Compound, System, Theory, Remark, Out-of-plane electric field in the film (negative if it opposes the polarization) [MV/cm]
zero-bias MIM junction of FE Hf0.5Zr0.5O2(111) (Pca2_1) with Ru(0001) on both sides, "6 cation planes thick, ordered alloy, hcp Ru strained to fit the film, abrupt single-domain model, polarization counted from cubic fluorite, with 1/4 O added for each outermost cation at its top interface, polarized away from the top interface", r2SCAN+rVV10, not checked against measurements, 1.0
zero-bias MIM junction of FE Hf0.5Zr0.5O2(001) (Pca2_1) with W(110) on both sides, "8 cation planes thick, ordered alloy, bcc W strained to fit the film, abrupt single-domain model, polarization counted from cubic fluorite, with 1/2 O removed and 1/2 F added for each outermost cation at its top interface, polarized away from the top interface", PBEsol on r2SCAN+rVV10 geometries, not checked against measurements, 2.6